DFT results

monoclinic Cl₈HgLi₂Pu (P2/m)
functional: r2SCAN+rVV10
CBM effective mass: 13.00 m0